BEEF-vdW on rev-vdW-DF2 geometries run on bare Co(0001), ordered monolayer of the carboxylic acid C12H24O2 (R-COOH → RCOO* + ½ H2, R = undecyl), 3.81 molecules per nm², 1 per cell (remark: not checked against measurements; uncertain by about 0.2 μB) finished: change in the ferromagnetic slab's spin magnetic moment on monolayer formation = 0.0 μB per molecule
transition-state theory with Eckart tunneling on PW6B95-D3(BJ)//ωB97X-D3(BJ) run on the gas-phase addition MoO2Cl2 + HCHO → Mo(HCOO)(OH)Cl2 (remark: not checked against measurements; needs a change of spin, so may be far slower; may be far slower at low pressure) finished: log10 k_HPL (singlet pathway, T = 100 °C, k in cm³/molecule/s) = -40.9, log10 k_HPL (singlet pathway, T = 200 °C, k in cm³/molecule/s) = -35.9, log10 k_HPL (singlet pathway, T = 300 °C, k in cm³/molecule/s) = -32.4, log10 k_HPL (singlet pathway, T = 400 °C, k in cm³/molecule/s) = -29.9
ωB97M-V//ωB97X-D3(BJ) run on the gas-phase dissociative ionization e⁻ + TiCpH → TiCp + H⁺ + 2 e⁻ (remark: not checked against measurements; a ground state's spin is unsure) finished: thermodynamic threshold energy at 0 K = 16.71 eV
r²SCAN run on 4H-SiC, B(C)-V(C) associate, 4H polytype, charge +1, on the C site with 4 Si at 1.89 Å, atom: B with 4 Si at 1.87 to 1.95 Å, part of the defect finished: B Bader charge q (ground state) = -2.53 e